Calculated properties

| Crystal | System | Theory | Remark | Result |
|---|---|---|---|---|
| Al/Ir-terminated IrAl(110): AlH2(N(CH3)3)* -> AlH2* + N(CH3)3* | - | rev-vdW-DF2 | this method puts whole depositions too far uphill; a bond is so stretched that an adsorbate may be little more than its pieces | reaction energy at infinite separation of the adsorbed species 0.15 eV |
| the reaction NH3* → NH2* + H* on Ru(0001) precovered with 1.3 (Cp) per nm² | 1.59 nm² cell | rev-vdW-DF2 | not checked against measurements | reaction energy at infinite separation of the adsorbed species -0.28 eV |
| (0001) surface of GaN, hydrogen-terminated away from the reaction site | reaction In(CH3)3(g) + NH2* → NH(In(CH3)2)* + CH4(g) (exchange with a surface group; the two bonds swap partners) at a surface Ga atom, 3/4 ML H, with an H-terminated Ga neighbour, 1.05 nm² supercell | RPBE//r2SCAN+rVV10 | not checked against measurements; the surface rearranged as it relaxed | E(separated products) − E(separated reactants) -0.02 eV; reaction energy ΔE, separated reactants → adsorbed products (before desorption) 0.34 eV; energy of desorption of the gaseous product -0.36 eV |
| hydrogenated amorphous SiC with 42 atomic percent hydrogen (simulated as Si40C44H60) | reaction Si-C + HF → Si-F + H-C of one molecule with one Si-C bond, at one 1.91 Å bond picked for a low product, with the attacked Si bonded to 1 H and 3 C, and the leaving C to 1 H and 3 Si at angles of 101°, 103° and 131° to the bond | PBE0-D3(BJ) on r2SCAN+rVV10 geometries | the same calculation in r2SCAN+rVV10 missed its lab check on reaction energies; the glass is a bond-switching model | ΔEr with respect to the isolated gas molecule and the empty glass host (exothermic if < 0) -1.96 eV |
| the reaction CHCHCHCHC(CH)O* → CHCHCHCHC(C)O* + H* on Ir(211) | - | optB88-vdW//rev-vdW-DF2 | not checked against measurements | reaction energy at infinite separation of the adsorbed species -0.03 eV |
| a-SiO2 with a surface OH coverage of 4.1 per nm² | reaction O-H* + MoOF4 → O-MoOF3* + HF at a full inhibitor layer of (dimethylamino)trimethylsilane (bound by SiMe3(NMe2) + H* → SiC3H9* + C2H7N; 2.8 per nm²), slab cell with a surface area of 1.45 nm² | optB88-vdW//r2SCAN+rVV10 | not checked against measurements; one patch of a glass that a learned potential made; the slab has a lower form | reaction energy with the products still adsorbed, referenced to the separated reactants 0.17 eV; E(separated products) − E(separated reactants) 0.16 eV |
| clean Si0.75Ge0.25(001)-(2×1), coherently strained to the Si lattice constant (−1.0%) | reaction C (adatom) + Si (top layer) → C (top layer) + Si (adatom) (an adatom's exchange into the top layer), lateral cell area of 2.36 nm² | RPBE//r2SCAN+rVV10 | not checked against measurements; one random arrangement of the alloy | reaction energy -0.23 eV |
| otherwise clean Ge(001)-2×1 with one C atom as the first atom's dimer partner | reaction H* + H* → H2(g) (recombinative desorption) at neighbouring atoms of two dimers in one row (Ge-H and Ge-H), lateral cell area of 2.56 nm² | rev-vdW-DF2//r2SCAN+rVV10 | not checked against measurements; a structure isn't fully relaxed; its electronic state is in doubt | ΔE_rxn (adsorbed products, before desorption) 0.98 eV |
| the reaction Al(CH3)2F* → Al(CH3)2* + F* on W(110) | - | RPBE//rev-vdW-DF2 | this method puts whole depositions too far uphill; a bond is so stretched that an adsorbate may be little more than its pieces | reaction energy at infinite separation of the adsorbed species 0.34 eV |
| surface reaction MoCl5* + H* ⟶ MoCl4* + HCl* on the Mo(110) slab | - | rev-vdW-DF2 | this method puts whole depositions too far uphill | reaction energy at infinite separation of the adsorbed species 1.13 eV |
| reaction Al(N(CH3)2)2(iPr-amd)* → Al(N(CH3)2)(iPr-amd)* + N(CH3)2* on Al-terminated θ-CuAl2(001) | iPr-amd: N,N'-diisopropylacetamidinate | optB88-vdW//rev-vdW-DF2 | this method puts whole depositions too far uphill | reaction energy at infinite separation of the adsorbed species -0.10 eV |
| amorphous Al2O3 with 7.2 OH per nm² | reaction Mo(MeCp)(CO)2(NO) → Mo(MeCp)(CO)(NO)* + CO (Mo(MeCp)(CO)2(NO) = dicarbonyl(methylcyclopentadienyl)(nitrosyl)molybdenum) at a full inhibitor layer of bis(dimethylamino)dimethylsilane (bound by SiMe2(NMe2)2 + H* → SiC4H12N* + C2H7N; 1.8 per nm²), less one molecule per cell,, 1.11 nm² cell | HSE06-D3(BJ)//r2SCAN+rVV10 | not checked against measurements; one patch of a glass that a learned potential made; the slab has a lower form | reaction energy with the products still adsorbed, referenced to the separated reactants -0.43 eV; E(separated products) − E(separated reactants) -0.32 eV |
| cleavage of chlorine from surface-bound SiClF3, with SiF3 and Cl both staying adsorbed, on tetragonal MoSi2(112) terminated by silicon | - | rev-vdW-DF2 | not checked against measurements | reaction energy at infinite separation of the adsorbed species -1.20 eV |
| Rh(CH2CHCH2)(CO)* → Rh(CO)* + CH2CHCH2* step on Si-terminated RhSi(011), MnP prototype, with b < a < c | - | optB88-vdW//rev-vdW-DF2 | this method puts whole depositions too far uphill | reaction energy at infinite separation of the adsorbed species 0.31 eV |
| dimer-reconstructed Si(100)-(2×1) surface with each dimer atom capped by one H | etch step F2(g) → F (on a further Si and a further Si) + F (on the site's own Si), with the surface's Si-Si parted (the first reaction of F2 near the Si-Si back bond of (*Si)2SiF2; once the site has reacted with 1 HF), A = 1.18 nm² per surface cell | RPBE//r2SCAN+rVV10 | not checked against measurements | reaction energy from the separated reactants to the product -4.92 eV |
| splitting of chemisorbed CH2CHCHCH2 into adsorbed CH2CHCHCH and a hydrogen adatom on Si-terminated C54-type TiSi2(111) | - | rev-vdW-DF2 | not checked against measurements; the surface itself rearranges | reaction energy at infinite separation of the adsorbed species -0.01 eV |